Simulation summary

At the r²SCAN+rVV10 level, a free-standing (001) film of 6 cation layers cut from monoclinic (P21/c) ZrO2 (with 1 × (O added as a peroxide) on each face per 27 Å² cell) (remark: not checked against measurements) shows a mean cation Bader charge in cation layer 1 (counted from the surface, mean of both faces) of 2.62 e, a mean cation Bader charge in cation layer 2 (counted from the surface, mean of both faces) of 2.67 e and a mean cation Bader charge in cation layer 3 (counted from the surface, mean of both faces) of 2.67 e.
According to r²SCAN+rVV10, an isolated slab with 2 metal-atom layers built from bulk P42/nmc HfO2 in the (110) orientation (hkl in the 3.6 × 3.6 × 5.2 Å cell setting, O → 2 F substitution at a coverage of 2 per 26 Å² on each surface) (remark: not checked against measurements; the film left that phase as it relaxed, and what it became depends on the search) has a mean cation Bader charge in cation layer 1 (counted from the surface, mean of both faces) of 2.76 e.
According to r²SCAN+rVV10, a freestanding (110)-oriented Hf0.5Zr0.5O2 thin film 4 cation layers thick, cut from the ferroelectric orthorhombic Pca2_1 phase (polar axis along c, alternating Hf and Zr planes, clean surfaces) (remark: not checked against measurements) has a mean cation Bader charge in cation layer 1 (counted from the surface, mean of both faces) of 2.58 e and a mean cation Bader charge in cation layer 2 (counted from the surface, mean of both faces) of 2.65 e.